First-principles data

Within revPBE, a nanosheet of germanium dichloride is found to have an ionization potential of 7.03 eV.

A nanosheet of W2Se3S (biaxial in-plane strain ε = +1.2%) was studied in HSE06@PBE (remark: doubtful), where its ionization potential equals 5.30 eV.

A nanosheet of Ge4SSeTe2 (biaxial in-plane strain ε = +1%) was studied in HSE06@PBE, where its ionization potential equals 4.49 eV.

Within DFT-LDA, a nanosheet of ZrTe2I2 is found to have an ionization potential of 5.57 eV.

Within rSCAN, a sheet of CrMoO6 (+1% biaxial strain in its plane) (remark: doubtful) is found to have an ionization potential of 9.16 eV.

A nanosheet of gold(I) chloride (biaxial in-plane strain ε = -1%) was studied in HSE06 hybrid DFT, where its ionization potential equals 6.54 eV.

Within r2SCAN meta-GGA, a nanosheet of WMoO6 (biaxial in-plane strain ε = +1.5%) (remark: doubtful) is found to have an ionization potential of 8.24 eV.

Within DFT-LDA, a nanosheet of Bi2Sc2SeTe5 (remark: doubtful) is found to have an ionization potential of 5.45 eV.

A nanosheet of HfPtSSe3 was studied in DFT (PBEsol) (remark: doubtful), where its ionization potential equals 5.42 eV.

Within DFT (PBEsol), a nanosheet of SnGeSb4Se8 is found to have an ionization potential of 5.14 eV.

A nanosheet of Zr2Se3S3 was studied in PBE+SOC (remark: doubtful), where its ionization potential equals 5.71 eV.

Within r2SCAN+rVV10, a sheet of GeSe2 is found to have an ionization potential of 5.76 eV.